r2SCAN+rVV10 run on RuO2 (100) [P4_2/mnm]/GaSe (0001) [P-6m2] interface, lattice match 2 finished: smallest cross-interface atomic separation = 3.02 Å, interface dipole potential = 0.519 eV